HSE06+SOC gives valence-band holes in CaS2O3·6H2O [P-1] (remark: The holes are so heavy that they may hop rather than move in bands, which the calculation assumes) a peak relaxation-time-normalized power factor at room temperature of 1.9 ×10¹⁰ W/(m K² s), a peak relaxation-time-normalized power factor at 600 K of 1.6 ×10¹⁰ W/(m K² s) and a peak relaxation-time-normalized power factor at 900 K of 1.4 ×10¹⁰ W/(m K² s).
r²SCAN predicts that Y2GeNbN5 [Cmc21] has an energy above hull (E_hull) of 4 meV per atom, a cohesive energy of 5.98 eV per atom and a mass density of 6.31 g cm⁻³.
r²SCAN gives InGa7N8 [Cm] a frequency of the highest polar LO mode of 725 cm-1.
r²SCAN+rVV10 predicts that Ga2TeSe2 [I41md] has an isochoric specific heat capacity (298 K) of 0.278 J g⁻¹ K⁻¹.
r²SCAN gives OsSb2 [Pnnm] a vibrational free energy at 50 K of 28 meV per atom, a vibrational free energy at 100 K of 25 meV per atom, a vibrational free energy at 200 K of 6 meV per atom, a vibrational free energy at 298 K of -25 meV per atom, a vibrational free energy at 600 K of -161 meV per atom and a vibrational free energy at 1000 K of -402 meV per atom.
HSE06+SOC gives holes in ilmenite-type MgSnO3 [R-3] a peak relaxation-time-normalized power factor at room temperature of 30 ×10¹⁰ W/(m K² s), a peak relaxation-time-normalized power factor at 600 K of 46 ×10¹⁰ W/(m K² s) and a peak relaxation-time-normalized power factor at 900 K of 48 ×10¹⁰ W/(m K² s).
r²SCAN gives Fe2KSe3 [Cmcm] (at 300 K) a frequency at 50% cumulative lattice thermal conductivity of 79 cm-1 and a frequency at 90% cumulative lattice thermal conductivity of 250 cm-1.
HSE06+SOC gives n-type conduction in Ti2La2O5Se2 [C2/m] a thermoelectric power (TEP) at room temperature with doping of 1e+18 per cubic centimetre of -534 uV/K, a thermoelectric power (TEP) at room temperature with doping of 1e+19 per cubic centimetre of -337 uV/K, a thermoelectric power (TEP) at room temperature with doping of 1e+20 per cubic centimetre of -147 uV/K and a thermoelectric power (TEP) at room temperature with doping of 1e+21 per cubic centimetre of -45 uV/K.
r²SCAN+rVV10 and r²SCAN predicts that ordered Mg0.75Cd0.25Se [P-43m] has an αe of 0.666, an electron polaron stabilization energy of 24 meV, a polaron effective mass m*p (electron) of 0.22 m0, a hole Fröhlich parameter αh of 1.70, a binding energy E_pol of a hole polaron of 61 meV and a polaronic hole mass of 1.8 m0.
r²SCAN predicts that orthorhombic Fe2CuS3 has a Cu RMS displacement per axis at 298 K of 0.120 Å, a Fe RMS displacement per axis at 298 K of 0.101 Å and a S RMS displacement per axis at 298 K of 0.101 Å.
r²SCAN predicts that RhInZnO4 [Imma] (at 600 K) has a lattice thermal conductivity along the a axis of 11 W m⁻¹ K⁻¹, a LTC along the b-axis of 9.0 W m⁻¹ K⁻¹ and a c-axis phonon thermal conductivity kph of 9.1 W m⁻¹ K⁻¹.
r²SCAN+U+rVV10 predicts that CrInCl6 [C2] (at 300 K) has a phonon frequency below which 50% of the heat is carried for a grain size of 100 nm of 47 cm-1 and a phonon frequency below which 90% of the heat is carried for a grain size of 100 nm of 91 cm-1.
r²SCAN predicts that the Te 3d XPS peak of digallium pentatelluride [I4/m] (reference: NiTe2, in space group 164) has a binding energy relative to the valence band maximum of 572.30 eV, a chemical shift of the core level of -0.32 eV, an initial-state shift of -0.93 eV and a core-level shift due to final-state effects of 0.61 eV.
r²SCAN predicts that Rh6CaAs4 [P-6m2] has a pressure derivative of the highest mode frequency of 3.0 cm-1/GPa, a Grüneisen parameter of the highest-frequency mode of 2.11, a smallest Gruneisen parameter of phonon modes at 50 cm-1 and above of 1.4 and a volumetric elastic modulus of 185 GPa.
r²SCAN predicts that CaP2S6 [C2/c] (at 300 K) has a phonon frequency below which 50% of the heat is carried for a grain size of 100 nm of 61 cm-1 and a phonon frequency below which 90% of the heat is carried for a grain size of 100 nm of 442 cm-1.
HSE06+SOC predicts that n-type conduction in gallium(III) antimonide-I has a thermoelectric power (TEP) at room temperature with doping of 1e+18 per cubic centimetre of -188 uV/K, a thermoelectric power (TEP) at room temperature with doping of 1e+19 per cubic centimetre of -171 uV/K and a thermoelectric power (TEP) at room temperature with doping of 1e+20 per cubic centimetre of -78 uV/K.